rock-salt TiN in Fm-3m, (001) surface, 4.2 Å film
functional: PBEsol
average DOS within approximately ±0.2 eV of the Fermi level: 0.542 states/eV per atom

WN, film with its surfaces parallel to the (11-20) planes, about 7 Å thick, with molybdenum in place of the outermost tungsten
functional: revPBE
average DOS within approximately ±0.2 eV of the Fermi level: 0.531 states/eV per atom

AuPt in P-6m2, (11-20) facet, d_slab = 9.7 Å
functional: PBE
remark: doubtful
average DOS within approximately ±0.2 eV of the Fermi level: 0.654 states/eV per atom

AlTiAs in Fdd2
functional: PW91
average DOS within approximately ±0.2 eV of the Fermi level: 0.358 states/eV per atom

InGa2AsSb2 in I-4m2, (100) facet, d_slab = 11.0 Å
functional: PBE+D3(BJ)
average DOS within approximately ±0.2 eV of the Fermi level: 0.388 states/eV per atom

NiCoFe in P2/m, (001) facet, d_slab = 18.2 Å
functional: vdW-DF
average DOS within approximately ±0.2 eV of the Fermi level: 0.879 states/eV per atom
spin polarisation in the vicinity of the Fermi level: -65.93 %
maximum atom-resolved spin moment: 2.831 μB

rutile IrO2, (001) facet, d_slab = 8.0 Å
functional: PBEsol
average DOS within approximately ±0.2 eV of the Fermi level: 0.860 states/eV per atom

Ni2GaBi in Pmc21
functional: PBEsol
average DOS within approximately ±0.2 eV of the Fermi level: 0.344 states/eV per atom
shear modulus (VRH average): 40.37 GPa
Young's modulus E in the Hill approximation: 108.1 GPa

GaInSe2 in P4/mmm, (110) facet, d_slab = 5.8 Å
functional: vdW-DF-C09
average DOS within approximately ±0.2 eV of the Fermi level: 0.403 states/eV per atom

CoRh in R-3m
functional: PBE
average DOS within approximately ±0.2 eV of the Fermi level: 1.397 states/eV per atom
mean carrier speed at the Fermi energy: 3.496 10⁵ m/s
spin polarisation in the vicinity of the Fermi level: -40.12 %
maximum atom-resolved spin moment: 2.002 μB

Nb4CN2 in I4/mmm, (100) facet, d_slab = 4.4 Å
functional: PBE
average DOS within approximately ±0.2 eV of the Fermi level: 0.642 states/eV per atom

TaS2 in R-3m, two-dimensional (2D) nanosheet, 1 layer thick
functional: rev-vdW-DF2
average DOS within approximately ±0.2 eV of the Fermi level: 0.526 states/eV per atom